Task: estimate the DFT-PBEsol result for the point defect Fe_P^{0} in ScFe2CP in Cmcm, orthorhombic (supercell size: 30 atoms).
Answer: average DOS within approximately ±0.4 eV of the Fermi level 0.610 states/eV per atom

Q: What does DFT-PBEsol give for Ti2RhNiSb2 in R3m, rhombohedral?
A: The average DOS within approximately ±0.4 eV of the Fermi level is 0.937 states/eV per atom.

Task: estimate the DFT (r2SCAN) result for Be substituting for Au in Au in Im-3m (1 in 32).
Answer: average DOS within approximately ±0.4 eV of the Fermi level 0.275 states/eV per atom

Task: estimate the hybrid DFT (HSE06) result for the point defect Zr_Hf in Hf2TiTaN in P4/mmm, tetragonal (1 out of 12).
Answer: average DOS within approximately ±0.4 eV of the Fermi level 0.485 states/eV per atom

Task: estimate the DFT-PBEsol result for Li substituting for Cu in La2Ni3CuAs4 in P-4m2 (1 in 4).
Answer: average DOS within approximately ±0.4 eV of the Fermi level 0.380 states/eV per atom

Q: What does r2SCAN+SOC give for the point defect P_As in a sheet of SnAsTe3 (1 out of 7) (remark: doubtful: the cells may differ in a second way, such as a distortion that only some of them made, so their differences needn't come from the stated change)?
A: The average DOS within approximately ±0.4 eV of the Fermi level is 0.388 states/eV per atom.

Task: estimate the hybrid DFT (HSE06) result for MoIr2 in Pnma.
Answer: average DOS within approximately ±0.4 eV of the Fermi level 0.342 states/eV per atom

Task: estimate the DFT-PBEsol result for the point defect Zn_Au in AuCr4GaS8 in F-43m, cubic (1 out of 4) (remark: not the ground state).
Answer: average DOS within approximately ±0.4 eV of the Fermi level 0.130 states/eV per atom, total spin magnetic moment of the cell 47 μ_B and largest atomic spin magnetic moment 2.711 μ_B

Task: estimate the DFT-PBEsol result for the point defect Ni_Ir (next to 6 Ir, 4 Mg and 4 Zr) in MgZr2Ir3 in P4/mmm, tetragonal (1 out of 12).
Answer: average DOS within approximately ±0.4 eV of the Fermi level 0.555 states/eV per atom

Task: estimate the DFT-PBEsol result for Sr2TiMnSe6 in P-3m1, trigonal.
Answer: average DOS within approximately ±0.4 eV of the Fermi level 0.419 states/eV per atom, spin polarization ratio near the Fermi energy 4.60 %, largest atomic spin magnetic moment 2.672 μ_B, MAE (positive for easy axis) 0.029 meV/atom, volumetric magnetocrystalline anisotropy Kmc (positive for easy axis, negative for easy plane) 0.199 MJ/m³ and μ_orb of the most magnetic element 0.039 μ_B

Q: What does DFT-PBEsol give for Ni substituting for Cu in Cu2Al3 in P-3m1 (1 in 12)?
A: The average DOS within approximately ±0.4 eV of the Fermi level is 0.262 states/eV per atom.

Q: What does HSE12s give for a neutral V-on-Nb antisite in VTa3NbC5 in R3m (40-atom cell)?
A: The average DOS within approximately ±0.4 eV of the Fermi level is 0.312 states/eV per atom.

Q: What does DFT-PBEsol give for L12-ordered Au3Cu?
A: The average DOS within approximately ±0.4 eV of the Fermi level is 0.294 states/eV per atom.

Task: estimate the r2SCAN+D3(BJ) result for the point defect Zr_Ti^{0} in ZrTi3N in Pm-3m, cubic (supercell size: 40 atoms).
Answer: average DOS within approximately ±0.4 eV of the Fermi level 0.898 states/eV per atom

Task: estimate the DFT (r2SCAN) result for the point defect H_i^{0} in Zn13Al2 in R-3m, rhombohedral (supercell size: 30 atoms).
Answer: average DOS within approximately ±0.4 eV of the Fermi level 0.249 states/eV per atom

Task: estimate the DFT-PBEsol result for the point defect Pt_Pd (next to 4 Ag, 2 Nb and 6 Pd) in NbPd5Ag2 in I4/mmm, tetragonal (1 out of 20) (remark: doubtful: it relaxed to a cell whose proportions differ from the given one's by over 8%).
Answer: average DOS within approximately ±0.4 eV of the Fermi level 0.490 states/eV per atom

Q: What does DFT (LDA) give for a substitutional vanadium impurity at the niobium site in NbMo2CrN4 in P3m1, trigonal (1 out of 4)?
A: The average DOS within approximately ±0.4 eV of the Fermi level is 0.520 states/eV per atom.

Task: estimate the AM05 result for Sc2Ta3C4 in C2/m.
Answer: average DOS within approximately ±0.4 eV of the Fermi level 0.315 states/eV per atom

Task: estimate the DFT-PBEsol result for the point defect Va_Rh^{0} in Zr4RuRh in P4/mmm, tetragonal (supercell size: 24 atoms).
Answer: average DOS within approximately ±0.4 eV of the Fermi level 0.864 states/eV per atom

Q: What does DFT-PBEsol give for the point defect Sn_Bi in BiInNi2O6 in R3, rhombohedral (1 out of 4)?
A: The average DOS within approximately ±0.4 eV of the Fermi level is 0.406 states/eV per atom, the spin polarization ratio near the Fermi energy is -4.88 %, the total spin magnetic moment of the cell is 1.926 μ_B and the largest atomic spin magnetic moment is 1.239 μ_B.

Q: What does DFT (LDA) give for the point defect Mg_Al in antiperovskite Ti3AlC (1 out of 8)?
A: The average DOS within approximately ±0.4 eV of the Fermi level is 0.668 states/eV per atom.

Q: What does DFT (r2SCAN) give for the point defect Zn_Pt in Ti6PtSn in Pm-3, cubic (1 out of 4)?
A: The average DOS within approximately ±0.4 eV of the Fermi level is 1.030 states/eV per atom.

Task: estimate the DFT-PBEsol result for Ni2AuGa in P4/mmm (remark: doubtful: the average over energy may be far from the value at the Fermi level itself, and can even change the other way).
Answer: average DOS within approximately ±0.4 eV of the Fermi level 0.681 states/eV per atom

Q: What does DFT-PBEsol give for a neutral Ge interstitial in Sn3Ge2Si3 in P3m1 (32-atom cell)?
A: The average DOS within approximately ±0.4 eV of the Fermi level is 0.293 states/eV per atom.

Q: What does DFT (r2SCAN) give for YNi3AuB in P-31m, trigonal?
A: The average DOS within approximately ±0.4 eV of the Fermi level is 0.436 states/eV per atom.

Task: estimate the hybrid DFT (HSE06) result for the point defect In_Mg (13-fold site) in Mg4Pd5Bi4 in R3m, rhombohedral (25% In-doped).
Answer: average DOS within approximately ±0.4 eV of the Fermi level 0.279 states/eV per atom

Q: What does DFT (r2SCAN) give for IrRhZnSi in F-43m, cubic?
A: The average DOS within approximately ±0.4 eV of the Fermi level is 0.430 states/eV per atom.

Q: What does DFT-PBEsol give for the point defect Se_Te in Y6ZnTe2 in P-62m, hexagonal (1 out of 6)?
A: The average DOS within approximately ±0.4 eV of the Fermi level is 1.219 states/eV per atom.

Q: What does r2SCAN+SOC give for the point defect Al_Zr^{0} (15-fold site) in Zr3AlS in Cmcm, orthorhombic (supercell size: 30 atoms)?
A: The average DOS within approximately ±0.4 eV of the Fermi level is 0.595 states/eV per atom.

Task: estimate the DFT-PBEsol result for Zr3Rh2PdAl2In in Amm2, orthorhombic.
Answer: average DOS within approximately ±0.4 eV of the Fermi level 0.494 states/eV per atom, highest Γ-point phonon frequency of the simulation cell 329.3 cm^-1 and mixing energy relative to Zr3Rh2PdAl3 and Zr3Rh2PdIn3 in the P-62m structure -3.573 meV/atom

Task: estimate the DFT (LDA) result for MgHfNi4 in F-43m, cubic.
Answer: average DOS within approximately ±0.4 eV of the Fermi level 0.750 states/eV per atom

Task: estimate the r2SCAN+SOC result for a neutral As-on-Bi antisite in Sc4AsSb2Bi in P2/m (32-atom cell).
Answer: average DOS within approximately ±0.4 eV of the Fermi level 0.179 states/eV per atom